* tetragonal Mn2B (I4/mcm), at 6 gigapascals: r2SCAN meta-GGA calculated energy gap 0.00 eV [measured: Mn2B (phase not stated) at ambient pressure: band gap = 0 eV (a metal, no gap)]